{"formula": "Ge(100)-p(2×2) (clean, buckled dimers)", "case": "surface Ge atom (bonded to 3 Ge, and to N of the adsorbate; 0.6 Å below the adsorbate-free surface's top heavy atom; one of 2 alike) beside intact adsorbed Zr(NMe2)4, surface coverage 0.78 nm⁻²", "xc": "r²SCAN ΔSCF on r²SCAN+rVV10 geometries", "remark": "its lab check passed, but had no case like this; a 3p hole stands in for the 3d one", "Ge 3d5/2 binding energy (referenced to the vacuum level of the adsorbate-free surface, calibrated to one measured line) [eV]": 34.02, "Ge 3d5/2 binding energy shift relative to the substrate peak [eV]": 0.22, "initial-state contribution to the Ge 3d5/2 core-level shift relative to the substrate peak [eV]": 0.07, "Ge 3d5/2 core-level shift from the substrate line (final-state part only) [eV]": 0.15}
{"formula": "bare Si₀.₅Ge₀.₅(100) in the p(2×2) buckled-dimer reconstruction", "case": "surface Ge atom (bonded to 3 Si, and to Zn of the adsorbate; 0.1 Å below the adsorbate-free surface's top heavy atom) beside intact adsorbed ZnEt2, surface coverage 0.82 nm⁻²", "xc": "PBEsol ΔSCF on r²SCAN+rVV10 geometries", "remark": "its lab check passed, but had no case like this; one random arrangement of the alloy; a 3p hole stands in for the 3d one; at best metastable, as a reacted form is lower", "Ge 3d5/2 binding energy (referenced to the vacuum level of the adsorbate-free surface, calibrated to one measured line) [eV]": 33.42, "Ge 3d5/2 binding energy shift relative to the substrate peak [eV]": -0.51}
{"formula": "α-cristobalite SiO₂(101) surface with 4.9 single silanol groups per nm²", "case": "Ge atom (in C6H18Cl2GeSbSi2; bonded to 2 Cl and Sb, and to O of the surface) of the adsorbed product of the step O-GeCl3* + Sb(SiMe3)3 → O-GeCl2(Sb(SiMe3)2)* + SiMe3Cl (earlier: GeCl4 binds at O-H and loses Cl as HCl), surface coverage 0.61 nm⁻²", "xc": "PBEsol ΔSCF on r²SCAN+rVV10 geometries", "remark": "its lab check passed, but had no case like this; a 3p hole stands in for the 3d one; the product may have lower forms; less sure, as electrons probably drifted into a level that the hole pulls down", "Ge 3d5/2 binding energy (referenced to the vacuum level of the adsorbate-free surface, calibrated to one measured line) [eV]": 37.30}